First-principles data

According to PBEsol, Ga6ZnSiN8 (space group Pm, #6) (at 6 GPa) has a maximum first-shell bond length around nitrogen of 2.071 angstrom and a volume change of -2.895 %.